DFT results

orthorhombic ZrSc3N4 in Cmmm
functional: r2SCAN
plasma energy ħω_p along a: 5.1 eV
ħω_p,b: 4.9 eV
c-axis plasma frequency: 5.1 eV

monoclinic Y4C7 in P2_1/c
functional: r2SCAN
atomic volume: 14.5 Å³ per atom